DFT results

At the PBEsol on HSE06 geometries level, Fe at the Ga position neighboring Ge at the Ga position (FeGa–GeGa) in wurtzite GaN (charge +1, spin 5/2, about Cs symmetry, nucleus: Ga with 4 N at 1.94 to 1.95 Å, 3.18 Å from the atom with the most spin, mean of 2 alike) (remark: the sign means little, as η is near 1) shows a nuclear quadrupole coupling constant (NQCC) of gallium-69 of 4.05 MHz.

At the r2SCAN on HSE06 geometries level, vanadium at the Ga position in monoclinic Ga$_{2}$O$_{3}$ (charge 0, spin 1, on the Ga site with 6 O at a mean 2.00 Å, about Cs symmetry, nucleus: Ga with 6 O at 1.94 to 2.08 Å, 3.11 Å from the atom with the most spin, mean of 2 alike) shows a nuclear quadrupole coupling constant (NQCC) of gallium-69 of 10.6 MHz and a spin-up minus spin-down electron count in the atom's Voronoi cell of 0.003 electrons.